{"compound": "4H-SiC", "system": "boron-for-silicon substitution neighboring a carbon antisite on the silicon site, 4H polytype, charge 0, spin 1/2, on the quasi-cubic site of Si and the quasi-cubic site of Si, about C1 symmetry, nucleus: C with 4 Si at 1.88 to 1.90 Å, 2.94 Å from the atom with the most spin", "method": "HSE06 hybrid DFT", "isotropic HFCC for ¹³C [MHz]": 14.4, "dipolar ¹³C hyperfine coupling constant T (A∥ = a_iso + 2T) [MHz]": 4.94, "∫(ρ↑ − ρ↓) dV over the atom's Voronoi cell [electrons]": 0.043, "s contribution to the site's PAW-sphere spin magnetisation [electrons]": 0.003, "net p-electron spin within the atom's projector augmented-wave sphere [electrons]": 0.025}
{"compound": "diamond (C)", "system": "aluminum on a lattice site neighboring a carbon self-interstitial, charge 0, spin 1/2, about C1 symmetry, nucleus: C with 4 C at 1.49 to 1.55 Å, 2.24 Å from the atom with the most spin", "method": "PBEsol on HSE06 geometries", "isotropic HFCC for ¹³C [MHz]": 31.2, "dipolar ¹³C hyperfine coupling constant T (A∥ = a_iso + 2T) [MHz]": 3.84, "∫(ρ↑ − ρ↓) dV over the atom's Voronoi cell [electrons]": 0.031}